DFT results

crystal & symmetry & functional & remark & mixing enthalpy with respect to I-42m La2CrO6 and I-42m La2WO6 [meV per atom] \\
\hline
La4CrWO12 & Amm2 & PBEsol & doubtful: the cell and its end members may not have kept one structure & 6.464 \\